Computed values

Ga4NAs3 [No. 38]
functional: r²SCAN
lowest zone-center optical phonon frequency (negative if imaginary): 59.70 cm-1

CaAgO2 [No. 123]
functional: r²SCAN
lowest zone-center optical phonon frequency (negative if imaginary): 11.74 cm-1

Ge4C [No. 160], under biaxial strain of +2% in the (0001) plane
functional: PET-OMat-S (machine-learned potential)
lowest zone-center optical phonon frequency (negative if imaginary): 48.88 cm-1

ZrNb4 [C2/m]
functional: PET-OMat-S (machine-learned potential)
lowest zone-center optical phonon frequency (negative if imaginary): 74.68 cm-1

YGe2NbO8 [I-4]
functional: r²SCAN
lowest zone-center optical phonon frequency (negative if imaginary): 146.6 cm-1
direction-averaged lattice contribution to the thermal conductivity at room temperature: 7.246 W m-1 K-1
basal-plane (⊥ c) lattice thermal conductivity at room temperature: 8.440 W m-1 K-1
lattice thermal conductivity parallel to c (300 K): 4.859 W m-1 K-1
orientation-averaged phonon thermal conductivity at room temperature for isotopically pure material: 7.293 W m-1 K-1

Cd3ZnSe4 [No. 38]
functional: PBEsol
lowest zone-center optical phonon frequency (negative if imaginary): 32.91 cm-1

Ca2Ta2O7 [No. 227], under uniaxial strain of -3% in the [111] direction
functional: PBEsol
lowest zone-center optical phonon frequency (negative if imaginary): 37.61 cm-1
direction-averaged optical dielectric constant: 4.948
directionally averaged long-wavelength refractive index: 2.224
extraordinary minus ordinary refractive index: -0.022

Pb2MnTeO6 [No. 225], lattice fixed to that of Ba2MnTeO6
functional: r²SCAN
lowest zone-center optical phonon frequency (negative if imaginary): -141.3 cm-1

MgTiIrRh [No. 216]
functional: r²SCAN
lowest zone-center optical phonon frequency (negative if imaginary): 184.8 cm-1

AuSnSb [No. 156], at 1.5 GPa
functional: r²SCAN
lowest zone-center optical phonon frequency (negative if imaginary): 91.54 cm-1

marcasite-type RuN2
functional: HSE06
lowest zone-center optical phonon frequency (negative if imaginary): 157.5 cm-1

L12 FeCu3
functional: WC
remark: not the ground state
lowest zone-center optical phonon frequency (negative if imaginary): 169.9 cm-1

Fe3Cu [No. 194]
functional: SevenNet-l3i5 (machine-learned potential)
lowest zone-center optical phonon frequency (negative if imaginary): 76.52 cm-1

ScHfMo4 [No. 216], at 10 GPa
functional: HISS
lowest zone-center optical phonon frequency (negative if imaginary): 158.2 cm-1

TiN [No. 189]
functional: WC
lowest zone-center optical phonon frequency (negative if imaginary): 193.2 cm-1

SiGe5Sb8 [No. 9]
functional: PBEsol
lowest zone-center optical phonon frequency (negative if imaginary): 15.91 cm-1